monoclinic Br2 Cl2 Th1 (C2/m) by r²SCAN+rVV10 with independent particles and HSE06's gap => IPA optical dielectric constant 3.53, Abbe's number 28.3, polarization anisotropy of the absorption onset 0.19 eV, α at λ = 589 nm 0.00 per μm
orthorhombic Au1 Li3 S2 (Ibam), gap: HSE06, wavelength: 589, thickness: 500 by r²SCAN+rVV10 with independent particles and HSE06's gap => IPA optical dielectric constant 5.39
tetragonal Ba1 H1 Mg1 Sb1 (P4/nmm) by r²SCAN with independent particles and r²SCAN's gap => IPA optical dielectric constant 8.10, polarization anisotropy of the absorption onset 0.51 eV
monoclinic Li2 Te3 Ti1 (C2/m), gap: HSE06, wavelength: 589, thickness: 500 by r²SCAN with independent particles and HSE06's gap => IPA optical dielectric constant 15.87
monoclinic Mg2 N3 Ta1 (C2/c) by an independent-particle absorption spectrum (r²SCAN, shifted to HSE06's gap) => IPA optical dielectric constant 7.43, polarization anisotropy of the absorption onset 0.48 eV, calculated absorption onset offset E_onset − E_g 1.14 eV
CuPt-ordered GaAs0.5P0.5 by an independent-particle absorption spectrum (r²SCAN, shifted to HSE06's gap) => IPA optical dielectric constant 9.66, IPA birefringence Δn(0) in the static limit 0.002, independent-particle refractive index in the long-wavelength limit 3.11, polarization anisotropy of the absorption onset 0.01 eV, calculated absorption onset offset E_onset − E_g 0.23 eV
orthorhombic cesium dibromochloride (CsBr2Cl) (Pnma) by r²SCAN+rVV10 with independent particles and HSE06's gap => IPA optical dielectric constant 3.87, Abbe's number 11.6, polarization anisotropy of the absorption onset 0.28 eV, α at λ = 589 nm 0.00 per μm
tetragonal CsAuCl3 perovskite by r²SCAN+rVV10 with independent particles and HSE06's gap => IPA optical dielectric constant 8.54, polarization anisotropy of the absorption onset 0.82 eV
Rb2TeI6 (Fm-3m) by r²SCAN+rVV10 with independent particles and r²SCAN+rVV10's gap => IPA optical dielectric constant 6.91, polarization anisotropy of the absorption onset 0.00 eV
Na2AuSb (Cmcm) by r²SCAN+rVV10 with independent particles and r²SCAN+rVV10's gap => IPA optical dielectric constant 15.32, polarization anisotropy of the absorption onset 0.61 eV
orthorhombic As1 I1 Se1 (Pmn2_1), gap: own, wavelength: 589, thickness: 500 by r²SCAN with independent particles and r²SCAN's gap => IPA optical dielectric constant 12.76
rhombohedral Cd1 Mg2 Mo1 O6 (R3) by r²SCAN with independent particles and HSE06's gap => IPA optical dielectric constant 4.97, Abbe's number 13.3, polarization anisotropy of the absorption onset 0.00 eV, theoretical maximum solar cell efficiency for a film 500 nm thick 0.5 %, α at λ = 589 nm 0.00 per μm
CdCN2 (R-3m), gap: HSE06, wavelength: 589, thickness: 500 by r²SCAN with independent particles and HSE06's gap => IPA optical dielectric constant 4.09
hexagonal sodium antimonide by r²SCAN with independent particles and r²SCAN's gap => IPA optical dielectric constant 7.58, polarization anisotropy of the absorption onset 0.23 eV
orthorhombic indium(I) tetrafluoroborate (InBF4) (Pnma) by r²SCAN with independent particles and HSE06's gap => IPA optical dielectric constant 2.58, Abbe's number 27.2, polarization anisotropy of the absorption onset 0.04 eV, α at λ = 589 nm 0.00 per μm
monoclinic dithallium tritelluride (Tl2Te3) (C2/c), gap: own, wavelength: 589, thickness: 500 by r²SCAN+rVV10 with independent particles and r²SCAN+rVV10's gap => IPA optical dielectric constant 18.94